Simulation summary

Calculations on monoclinic Ag2CuFeO4 in P2/m with r2SCAN+U yield a ρ_calc of 6.85 g/cm3 and an E_compound − E_competing phases of 20 meV per atom. Calculations on orthorhombic Zr3RhO in Cmcm with r²SCAN yield a ρ_calc of 7.76 g/cm3, an E_compound − E_competing phases of -8 meV per atom, a cohesive energy of 6.62 eV atom⁻¹ and a Fermi-level density of states of 0.46 per eV per atom. Calculations on monoclinic Li(C2H3N)(BF4) in P21/c with r²SCAN yield a ρ_calc of 1.62 g/cm3, an E_compound − E_competing phases of 166 meV per atom and a cohesive energy of 4.79 eV atom⁻¹. With r2SCAN+rVV10, we obtain for orthorhombic RbPtAg in Aem2 a ρ_calc of 8.51 g/cm3, an E_compound − E_competing phases of 65 meV per atom, a cohesive energy of 3.42 eV atom⁻¹ and a Fermi-level density of states of 0.16 per eV per atom.